* a-SnO₂:H_i: HISS (remark: a learned potential made the glass; not checked against measurements; some of its traps are shallow in r2SCAN, and may ionise in a larger cell) σ[ε(+1/-1)] over samples, each charge at its lowest-energy site 0.23 eV